Calculated properties

Task: estimate the r2SCAN result for TiCo2Pd (space group No. 123).
Answer: Co–Co nearest-neighbor distance 2.60 Å and closest Ti–Pd contact distance 2.60 Å

Q: What does r2SCAN give for Sc3MgZn8 (space group P3m1)?
A: The Zn–Zn nearest-neighbor distance is 2.53 Å, the closest Sc–Zn contact distance is 2.98 Å and the closest Mg–Zn contact distance is 3.04 Å.

Q: What does r²SCAN+rVV10 give for Mg3(PO4)2·8H2O (space group No. 12)?
A: The closest H–O contact distance is 0.98 Å, the closest P–O contact distance is 1.54 Å and the closest Mg–O contact distance is 2.01 Å.

Task: estimate the r2SCAN result for AgPdAuF6 (space group No. 102).
Answer: closest Pd–F contact distance 1.96 Å, closest Au–F contact distance 2.26 Å and closest Ag–F contact distance 2.29 Å

Task: estimate the r2SCAN result for Ba2Au5Ga2 (space group No. 123).
Answer: closest Au–Ga contact distance 2.58 Å and closest Ba–Au contact distance 3.31 Å

Task: estimate the r2SCAN result for Cu3Au-type Mn3Rh.
Answer: Mn–Mn nearest-neighbor distance 2.71 Å and closest Mn–Rh contact distance 2.71 Å

Q: What does r²SCAN+U give for LiNpSb2O8 (space group No. 65)?
A: The closest Sb–O contact distance is 1.98 Å, the closest Np–O contact distance is 2.06 Å and the closest Li–O contact distance is 2.11 Å.

Task: estimate the r2SCAN result for Na2Cu2CrS4 (space group No. 8).
Answer: closest Cu–S contact distance 2.23 Å, closest Cr–S contact distance 2.31 Å and closest Na–S contact distance 2.85 Å

Q: What does r²SCAN+U give for La2ZnCoO6 (space group No. 148)?
A: The closest Co–O contact distance is 1.88 Å, the closest Zn–O contact distance is 2.04 Å and the closest La–O contact distance is 2.44 Å.

Q: What does r2SCAN give for LiIrB (space group Fddd)?
A: The closest Ir–B contact distance is 2.07 Å and the closest Li–B contact distance is 2.37 Å.

Q: What does r2SCAN give for Sc8NiSn2 (space group No. 12)?
A: The closest Sc–Ni contact distance is 2.50 Å and the closest Sc–Sn contact distance is 2.96 Å.

Task: estimate the r2SCAN result for La8Ir3Pt2 (space group No. 2).
Answer: closest La–Ir contact distance 2.78 Å and closest La–Pt contact distance 2.92 Å

Task: estimate the r2SCAN result for Ti4CoNi (space group No. 124).
Answer: closest Ti–Co contact distance 2.50 Å and Ni–Ni nearest-neighbor distance 2.52 Å

Task: estimate the r2SCAN result for Ti3PdZn6 (space group No. 11).
Answer: closest Pd–Zn contact distance 2.61 Å, Zn–Zn nearest-neighbor distance 2.64 Å and closest Ti–Zn contact distance 2.70 Å

Task: estimate the r²SCAN+rVV10 result for Ba3Bi (space group No. 11).
Answer: closest Ba–Bi contact distance 3.50 Å

Q: What does r²SCAN+rVV10 give for RbAuCl2 (space group No. 166)?
A: The closest Au–Cl contact distance is 2.27 Å and the closest Rb–Cl contact distance is 3.25 Å.